Computed values

1. Ba3Ag8Ga3 (#2), calcium-for-barium substitution (17-fold site), on 1 of 6 sublattice sites: PET-OMat-S (machine-learned potential) ΔE_sub -0.22 eV
2. β-GaS (P63/mmc), Te substituting for S, 1 in 16: rVV10 ΔE_sub 1.18 eV
3. Ca4LaY3Te8 (#166), sulfur-for-tellurium substitution (next to 3 Ca, 1 La and 2 Y), on 1 of 16 sublattice sites: PBEsol ΔE_sub -0.95 eV
4. Zr5C3N2 (#12), molybdenum-for-zirconium substitution (site 3 of 3), on 1 of 15 sublattice sites: r2SCAN+SOC (remark: doubtful: it includes the strain energy of another functional's geometry) ΔE_sub 2.98 eV
5. face-centered cubic Au, substitutional zirconium impurity, on 1 of 27 sublattice sites: LDA (remark: doubtful: it includes the strain energy of another functional's geometry) ΔE_sub -1.64 eV
6. Ca5ZnO6 (C2/m), Ga substituting for Zn, 1 in 4: r2SCAN+D3(BJ) ΔE_sub 1.27 eV
7. brownmillerite-type Ca2Al2O5, copper-for-calcium substitution, on 1 of 8 sublattice sites: PBEsol ΔE_sub 6.33 eV
8. β-CoSO4, nitrogen-for-oxygen substitution (3-fold site), on 1 of 32 sublattice sites: r2SCAN+rVV10 (remark: not the ground state) ΔE_sub 4.02 eV
9. L12 Pt3Ag (#221), calcium-for-silver substitution, on 1 of 8 sublattice sites: PET-OMAD-S (machine-learned potential) ΔE_sub -2.27 eV
10. ordered SnS0.5SeTe0.5 (#12), chlorine-for-tellurium substitution, on 1 of 4 sublattice sites: PET-OMat-S+D3(BJ) (machine-learned potential) ΔE_sub -1.42 eV
11. Ga2Te5 (#87), aluminum-for-gallium substitution, on 1 of 16 sublattice sites: HSE06 ΔE_sub -0.36 eV
12. La3Rh2 (#148), zirconium-for-lanthanum substitution (4-fold site), on 1 of 18 sublattice sites: r2SCAN ΔE_sub 0.57 eV
13. ordered In0.625Al0.375N (#6), carbon-for-nitrogen substitution (site 1 of 6), on 1 of 16 sublattice sites: PBEsol ΔE_sub 3.53 eV
14. Ag2HgSnSSe3 (#8), gold-for-mercury substitution, on 1 of 4 sublattice sites: TPSS (remark: doubtful: it includes the strain energy of another functional's geometry) ΔE_sub 1.09 eV
15. SrCuGe (P4/nmm), Li substituting for Cu, 1 in 8: SevenNet-l3i5 (machine-learned potential) ΔE_sub -0.25 eV
16. Sn4Ge2STe5 (P3m1), Sb substituting for Te (site 5 of 5), 1 in 20: mBEEF (remark: doubtful: it includes the strain energy of another functional's geometry) ΔE_sub 0.40 eV
17. Mg2VO4 (Fd-3m), Li substituting for V, 1 in 4: PBEsol ΔE_sub 2.10 eV
18. TiNbMnRu (#99), vanadium-for-manganese substitution, on 1 of 8 sublattice sites: r2SCAN ΔE_sub 0.30 eV
19. Mg2Si (Fm-3m), Zr substituting for Mg, 1 in 32: LAK (remark: doubtful: it includes the strain energy of another functional's geometry) ΔE_sub 0.56 eV
20. La2Cu2O5 (#84), zirconium-for-lanthanum substitution, on 1 of 8 sublattice sites: r2SCAN+SOC (remark: doubtful: it includes the strain energy of another functional's geometry) ΔE_sub 0.03 eV
21. ordered Mg0.5Cd0.5GeP2 (#82), silver-for-cadmium substitution, on 1 of 5 sublattice sites: r2SCAN ΔE_sub 1.28 eV
22. AgBi2O3F (#11), calcium-for-silver substitution, on 1 of 4 sublattice sites: PBEsol ΔE_sub -3.93 eV
23. Sr8MgIn2 (#71), tin-for-indium substitution, on 1 of 6 sublattice sites: r2SCAN ΔE_sub -0.57 eV
24. Mg3BN3 (#123), cobalt-for-boron substitution, on 1 of 8 sublattice sites: PBEsol (remark: doubtful) ΔE_sub 3.08 eV